First-principles data

kappa-phase Hf9Re4B by r²SCAN -> theoretical density 14.98 g/cm3, E_compound − E_competing phases -24 meV/atom, energy of cohesion 7.06 eV/atom, density of states at the Fermi level 0.55 per eV per atom